{"compound": "amorphous Ga2O3", "system": "Ga atom (bonded to 4 O; 3.12 Å from the defect) at interstitial H (charge +1; as a hydroxyl; nearest metals Ga at 2.5 Å, Ga at 2.5 Å, Ga at 2.7 Å, Ga at 2.9 Å and Ga at 3.1 Å)", "method": "LAK on r²SCAN geometries", "remark": "such values missed their lab check; a learned potential made the glass", "C_Q(⁷¹Ga) [MHz]": -16.4}